Calculated properties

When a V_O–H complex near the a-HfO2/1L-MoS2 interface (1.1 Å from interface 1 on the amorphous HfO2 side) is calculated with r2SCAN+rVV10 (remark: one site in one model; the defect moves or rebonds away from this site; a lower structure may be missing; the passivant doesn't stay bonded at the defect; includes a wider rearrangement of the stack; not checked against measurements), the binding energy (positive if bound) relative to interstitial H 5.4 Å into the amorphous HfO2 (Fermi level at the VBM of monolayer MoS2) is -0.26 eV, the binding energy (positive if bound) relative to interstitial H 5.4 Å into the amorphous HfO2 (Fermi level at mid-gap of monolayer MoS2) is -0.26 eV and the binding energy (positive if bound) relative to interstitial H 5.4 Å into the amorphous HfO2 (Fermi level at the CBM of monolayer MoS2) is -0.26 eV.